DFT results

When undoped SrHfO3 (cubic perovskite, Pm-3m) is measured, the band gap is 6.1 eV. With HSEsol, we obtain for a substitutional Ti impurity at the Sr site (TiSr) in tetragonal perovskite SrHfO3 (1 in 8) a calculated largest eigenvalue gap in the neighborhood of the Fermi level of 2.740 eV, a calculated energy gap between occupied and unoccupied states of 2.413 eV, a cell spin magnetic moment of 2 Bohr magnetons and a largest atomic spin magnetic moment of 1.660 Bohr magnetons.

Calculations on the (10-10) surface of LuAgTe2 in P-3m1 (11.1 Å film) with DFT-r2SCAN yield a surface formation energy of 0.5 J m-2.